Simulation summary

Within LDA, the HfN gate on 2.1 nm HfO2 with a 0.5 nm SiO2 interfacial layer and an oxygen plane incorporating 2 C and 1 N is found to have a threshold voltage of 0.175 V, a log10 of the gate leakage of -3.49 A/cm², a channel charge of 9.24 10¹²/cm², an effective work function of 4.37 eV and a work of separation of 9.15 J/m².

the TiN metal gate on 2.75 nm of HfO2 over 0.4 nm of SiO2 with 2 yttrium atom(s) in the capping plane and with 3 oxygen-plane and 4 contact-plane sites vacant was studied in r2SCAN, where its threshold voltage equals 0.291 V, its log10 of the gate leakage equals -6.44 A/cm², its channel charge equals 6.77 10¹²/cm² and its effective work function equals 4.49 eV.